| Formula | Symmetry | Case | Functional | Remark | Result |
|---|---|---|---|---|---|
| Ga3CuTi3 | C2/m, #12 | neutral gallium-site vacancy (next to 4 Ga and 7 Ti), 42-atom cell | r2SCAN | - | average DOS within approximately ±0.4 eV of the Fermi level 0.719 states/eV per atom |
| Co3Ti | P6_3/mmc, #194 | (0001)-oriented surface, 18.5 Å film | r2SCAN | doubtful | average DOS within approximately ±0.2 eV of the Fermi level 0.782 states/eV per atom; DOS spin polarization near EF -75.52 %; maximum site-projected spin moment 1.581 Bohr magnetons |
| Au3Nb13 | Amm2, #38 | neutral gold-site vacancy (next to 3 Au and 11 Nb), 32-atom cell, Nb-rich | r2SCAN | - | E_f 2.25 eV |
| Y3PdIn5 | P31m | neutral Y-on-In antisite (9-fold site), 27-atom cell | r2SCAN | - | mean outward NN displacement Δr around the defect 0.068 angstrom; maximum host-atom displacement 0.099 angstrom |
| AgNbHf | P4/nmm, #129 | (100)-oriented surface, 5.1 Å film | PBEsol | - | average DOS within approximately ±0.2 eV of the Fermi level 0.929 states/eV per atom |
| LaPt4Ag | F-43m | Au substituting for Ag, 1 in 4 | r2SCAN | - | lattice parameter a 7.637 angstrom; average nearest-neighbor distance at the 16-coordinate dopant site 3.200 angstrom; lattice volume change on a per-atom basis -0.018 % |
| Zn3ScMg | Cmcm, #63 | (001)-oriented surface, 4.3 Å film | r²SCAN+rVV10 | - | workfunction 4.08 eV |
| Cu4YLaSi4 | Cmmm, #65 | - | PBEsol | - | average DOS within approximately ±0.4 eV of the Fermi level 0.249 states/eV per atom; GH 77.58 GPa; Hill Young's modulus EH 192.5 GPa; highest Γ-point phonon frequency of the simulation cell 426.2 cm-1; E_mix (ref. YCu2Si2 and LaCu2Si2, both I4/mmm) 8.593 meV per atom; VRH Poisson's ratio 0.241 |
| ZnWNb6 | I4/mmm, #139 | neutral niobium-site vacancy (8-fold site), 32-atom cell | r2SCAN | - | average DOS within approximately ±0.4 eV of the Fermi level 0.970 states/eV per atom |
| Pb5SSe2Te2 | Immm, #71 | - | r2SCAN | - | E_form -0.58 eV per atom |
| TlAgFr2I6 | Fm-3m, #225 | tin substitutional on thallium, 1 in 4 | r2SCAN | doubtful | energy of substitution -0.92 eV |
| Sc3Se | Cmcm, #63 | (001)-oriented surface, 12.7 Å film | HSE06 | - | calculated band-gap energy 0.00 eV |